DFT results

PBEsol predicts that a (001)-oriented film of Nb (around 14 angstroms thick, outermost niobium swapped out for tantalum) has a mean nearest-neighbor separation of 2.748 Å, a z_max − z_min of the atomic positions of 11.75 Å and a distance from a substituted site to the nearest host atom in the film of 2.722 Å.
HSE06 predicts that the (11-20) surface of Ga3Al2P4Sb (space group R3m) (7.9 Å film) has a mean nearest-neighbor separation of 2.367 Å, a slab thickness d between the centres of the outermost atoms of 7.309 Å and a shortest nearest-neighbor distance of 2.315 Å.
r2SCAN gives the (010) surface of Cu3GeO4 (space group Pmn2_1, No. 31) (10.9 Å thick) a mean nearest-neighbor separation of 1.829 Å, a slab thickness d between the centres of the outermost atoms of 9.435 Å and a shortest nearest-neighbor distance of 1.755 Å.
r2SCAN gives the (11-20) surface of BaNiGe2 (space group R-3m) (8.1 Å film) a mean nearest-neighbor separation of 2.640 Å, a slab thickness d between the centres of the outermost atoms of 6.749 Å and a shortest nearest-neighbor distance of 2.379 Å.
r2SCAN predicts that the (11-20) surface of YCuSi (space group P-6m2, No. 187) (16.3 Å thick) has a mean nearest-neighbor separation of 2.530 Å, a slab thickness d between the centres of the outermost atoms of 14.09 Å and a shortest nearest-neighbor distance of 2.287 Å.
PBEsol predicts that the (100) surface of FeIrPt6 (space group I4/mmm, No. 139) (9.6 Å thick) has a mean nearest-neighbor separation of 2.650 Å, a slab thickness d between the centres of the outermost atoms of 7.648 Å and a shortest nearest-neighbor distance of 2.591 Å.
r2SCAN predicts that the (11-20) surface of LaPtAs (space group P-6m2) (6.5 Å film) has a mean nearest-neighbor separation of 2.685 Å, a slab thickness d between the centres of the outermost atoms of 4.658 Å and a shortest nearest-neighbor distance of 2.472 Å.
HSE06+D3 gives a free-standing 2D crystal of ordered PtS1.5Se0.5 (space group P2_1/m, No. 11) (2L) a mean nearest-neighbor separation of 2.388 Å, a z_max − z_min of the atomic positions of 8.262 Å and an average spacing between adjacent layers of 5.384 Å.
HSE06+D3 predicts that a free-standing 2D crystal of ordered MoS1.5Se0.5 (space group Pmc2_1, No. 26) (1-layer) has a mean nearest-neighbor separation of 2.401 Å, a z_max − z_min of the atomic positions of 3.252 Å, an a-axis lattice constant of 3.168 Å and a b-axis length of 5.481 Å.
r2SCAN predicts that the (10-10) surface of ZrCoC (space group P-62m, No. 189) (20.6 Å thick) has a mean nearest-neighbor separation of 2.261 Å, a slab thickness d between the centres of the outermost atoms of 19.95 Å and a shortest nearest-neighbor distance of 2.086 Å.
r2SCAN predicts that the (001) surface of Rh2Zn (space group I4/mmm) (5.5 Å film) has a mean nearest-neighbor separation of 2.607 Å, a slab thickness d between the centres of the outermost atoms of 3.502 Å and a shortest nearest-neighbor distance of 2.607 Å.
r2SCAN predicts that the (110) surface of Zr2Ti2CrN5 (space group I4/mmm) (4.4 Å film) has a mean nearest-neighbor separation of 2.103 Å, a slab thickness d between the centres of the outermost atoms of 2.335 Å and a shortest nearest-neighbor distance of 2.047 Å.